Computed values

CaIrO3-type magnesium metagermanate, Cr at the Mg position by DFT-HSE06 (remark: further charges may be stable) → (2+/1+) defect level above the top of the valence band 0.40 eV, (2+/1+) defect level below the bottom of the conduction band 4.33 eV, (1+/0) defect level above the top of the valence band 3.55 eV, (1+/0) defect level below the bottom of the conduction band 1.18 eV
tetragonal AgZn2GaO4 (I-42m), F at the O position by r2SCAN with HSE06 band edges → (1+/0) defect level above the top of the valence band 1.62 eV, (1+/0) defect level below the bottom of the conduction band 0.03 eV
barium tungstate-II, interstitial Ba by DFT-HSE06 (remark: further charges may be stable) → (2+/1+) defect level above the top of the valence band 4.07 eV, (2+/1+) defect level below the bottom of the conduction band 1.07 eV
alpha-gallium oxide (R-3c), F at the O position by DFT-HSE06 (remark: further charges may be stable) → (1+/0) defect level above the top of the valence band 4.60 eV, (1+/0) defect level below the bottom of the conduction band 0.02 eV